DFT results

transition state of the gas-phase abstraction Ni(EtCp)2 + CH3 → Ni(cyclo[C(CH2CH2)CHCHCHCH])(EtCp) + CH4, doublet pathway | ωB97X-D3(BJ) (remark: spin-contaminated) | magnitude of the imaginary frequency 1826 cm-1 | total Hirshfeld charge on the first reactant's atoms 0.03 e | net spin population on the first reactant's atoms 1.49
transition state of the gas-phase insertion Si(CH3)3(N(CH3)2) + GeH2 → CH3GeH2Si(CH3)2N(CH3)CH3, singlet pathway | ωB97X-D3(BJ) | magnitude of the imaginary frequency 297 cm-1 | total Hirshfeld charge on the first reactant's atoms 0.10 e
TaH3(CH3O)2 + H2 → TaH4(CH3O) + CH3OH protolysis transition state in the gas phase, singlet pathway | ωB97X-D3(BJ) | magnitude of the imaginary frequency 1195 cm-1 | Ta-H distance (additional bond between the two reactants) 2.11 Å | Ta-H Mayer bond order (additional bond between the two reactants) 0.20 | total Hirshfeld charge on the first reactant's atoms 0.01 e
first transition state in the aqueous cleavage of the Ti-N bond of Ti(OOH)(OH)2-NHTi(OH)3 (a cluster model of titanium nitride in peroxide) by F⁻, 3 further explicit waters, etchant at 1 mol/L, a path on which the metal first binds the new group; at this point: Ti-F forms | B3LYP-D4/C-PCM | magnitude of the imaginary frequency 76 cm-1 | Ti-F distance (forming bond) 2.293 Å | angle between the forming bond and the bond to the leaving group 102 degrees
TS2 of In–P bond oxidation by H2O2(aq), InCl2(H2O)–PH2 model cluster of InP, 3 further explicit waters, etchant at 1 mol/L, multistep oxidation; at this point: In-O forms and H transfer | B3LYP-D4/C-PCM | magnitude of the imaginary frequency 991 cm-1 | In-O distance (forming bond) 2.504 Å
TaH2F3 + H2 → TaH3F2 + HF protolysis transition state in the gas phase, singlet pathway | ωB97X-D3(BJ) | magnitude of the imaginary frequency 427 cm-1 | Ta-H distance (additional bond between the two reactants) 2.10 Å | Ta-H Mayer bond order (additional bond between the two reactants) 0.17 | total Hirshfeld charge on the first reactant's atoms -0.05 e
BH(CH3)2 + H2 → BH2CH3 + CH4 protolysis transition state in the gas phase, singlet pathway | ωB97X-D3(BJ) | magnitude of the imaginary frequency 1131 cm-1 | B-H distance (additional bond between the two reactants) 1.26 Å | B-H Mayer bond order (additional bond between the two reactants) 0.33 | total Hirshfeld charge on the first reactant's atoms -0.11 e
transition state of the gas-phase silylation SiH(N(CH3)2)3 + Si2H6 → CH3N(CH3)SiH(SiH3)N(CH3)CH3 + SiH3N(CH3)2, singlet pathway | ωB97X-D3(BJ) | magnitude of the imaginary frequency 149 cm-1 | total Hirshfeld charge on the first reactant's atoms 0.29 e